DFT results

Compound  Space group  Method  Magnetization M [μ_B/atom]
AcCaSb  I4/mmm, #139  PBEsol  0.00